We ran PBE+U on CoAl2F9 (space group #63) and found that its cell length a is 7.092 angstrom, its b-axis length is 12.42 angstrom and its lattice parameter c is 7.326 angstrom.
We ran rev-vdW-DF2 on TlI-type SnS (+1.6% uniaxial strain parallel to [001]) and found that its cell length a is 4.056 angstrom, its b-axis length is 11.49 angstrom, its lattice parameter c is 4.167 angstrom, its density is 5.156 g/cm^3, its nearest-neighbor distance averaged over all atoms is 2.601 angstrom and its shortest bond length from S to its first coordination sphere is 2.601 angstrom. Measurements on unstrained SnS (herzenbergite, Pnma) find a density of 5.2 g/cm³ (from X-ray cell).